DFT results

loss of one H atom from adsorbed N₂H₄ to the Ru(0001) surface, leaving NH₂NH* and H*, at a NH precoverage of 9.8 per nm², in-plane cell area 1.02 nm² by RPBE//rev-vdW-DF2 (remark: the layer rearranges into a higher form than its reference, and a lower one may exist; the reactant is unbound in this method, so this means little) -> activation barrier from the adsorbed reactant 1.14 eV
surface reaction C5H5* → cyclo[CCHCHCHCH]* + H* over Mo(321) by RPBE//rev-vdW-DF2 -> activation barrier from the adsorbed reactant 0.68 eV